Simulation summary

formula	space group	theory	shear modulus [GPa]	Young's modulus [GPa]
Na3BaCa3	P-6m2	r2SCAN	8	21
LuAP (LuAP)	-	r2SCAN	128	323
Ra2Pd2Au	Cmce	r2SCAN	16	43
BaCaFeN2	C2/m	r2SCAN	25	66
NaLi3Ag2Sb2	P-4m2	r2SCAN+rVV10	27	70
Y3AlN2	P63/mmc	r2SCAN	74	181
LiMgGeSi2N5	P21	r2SCAN	110	270
CaYSe2	P4/mmm	r2SCAN	43	107